[RPBE//r2SCAN+rVV10] rearranged form of hydroxylated hexagonal La2O3(0001), with OH, after adsorbing 5.0 HCl per nm², reaction HCl(g) → HCl(surface, split or whole), 1.20 nm² cell (remark: not checked against measurements; a rebuilt layer, which a real surface needn't reach): mean energy change of the reaction on going from zero to this coverage = -1.33 eV, mean reaction energy between 3.3 nm⁻² and this coverage = -0.77 eV
[rev-vdW-DF2//r2SCAN+rVV10] β-Si3N4(10-10) after exchange of 1.5 N/nm² for Cl at a Cl:N ratio of 3:1, starting from the bare surface, reaction N(surface) + 3 HCl(g) → 3 Cl(surface) + NH3(g), periodic surface cell, 1.32 nm² in area (remark: not checked against measurements; a rebuilt layer, which a real surface needn't reach): mean energy change of the reaction on going from zero to this coverage = -5.38 eV, mean reaction energy between 0.8 nm⁻² and this coverage = -3.58 eV
[r2SCAN+rVV10] bare Ni(100) following sulfur adsorption, 16.7 × 10¹⁴ cm⁻² S added, reaction 1/2 S2(g) → S(surface), periodic surface cell, 0.96 nm² in area (remark: this method missed its lab check; a rebuilt layer, which a real surface needn't reach; its electronic state is in doubt): mean energy change of the reaction on going from zero to this coverage = -2.34 eV, mean reaction energy between 12.5 nm⁻² and this coverage = -1.77 eV
[RPBE//r2SCAN+rVV10] initially bare Si(100), with buckled dimers (p(2×2)), after adsorbing 8.5 Cl per nm², reaction 1/2 Cl2(g) → Cl(surface), 1.18 nm² cell (remark: r2SCAN+rVV10 missed its lab check on metals; a rebuilt layer, which a real surface needn't reach): mean energy change of the reaction on going from zero to this coverage = -1.98 eV, mean reaction energy between 6.8 nm⁻² and this coverage = -0.48 eV
[r2SCAN+rVV10] bare Al(110) following fluorine adsorption, 17.8 × 10¹⁴ cm⁻² F added, reaction 1/2 F2(g) → F(surface), periodic surface cell, 0.90 nm² in area (remark: this method missed its lab check; a rebuilt layer, which a real surface needn't reach): mean energy change of the reaction on going from zero to this coverage = -4.86 eV, mean reaction energy between 13.3 nm⁻² and this coverage = -4.98 eV
[RPBE//r2SCAN+rVV10] (2×2) phase of oxygen on Ru(0001) (0.25 monolayer, threefold hcp sites) after chlorine adsorption to a coverage of 7.9 atoms nm⁻², reaction 1/2 Cl2(g) → Cl(surface), periodic surface cell, 1.01 nm² in area (remark: r2SCAN+rVV10 missed its lab check): mean energy change of the reaction on going from zero to this coverage = -1.25 eV, mean reaction energy between 4.0 nm⁻² and this coverage = -0.95 eV
[rev-vdW-DF2//r2SCAN+rVV10] hydroxylated wurtzite ZnO(0001) with 5.6 bridging OH per nm², in which 0.9 OH per nm² have been swapped for Br, reaction OH(surface) + HBr(g) → Br(surface) + H2O(g), periodic surface cell, 1.08 nm² in area (remark: not checked against measurements; a rebuilt layer, which a real surface needn't reach; the polar slab has an unscreened field): mean energy change of the reaction on going from zero to this coverage = -1.36 eV
[rev-vdW-DF2//r2SCAN+rVV10] restructured amorphous Al2O3 bearing OH groups, of which 5.4 per nm² have been replaced with fluorine, reaction OH(surface) + 1/2 F2(g) → F(surface) + 1/2 O2(g) + 1/2 H2(g), periodic surface cell, 1.11 nm² in area (remark: not checked against measurements; a rebuilt layer, which a real surface needn't reach; one patch of a glass that a learned potential made): mean energy change of the reaction on going from zero to this coverage = -0.65 eV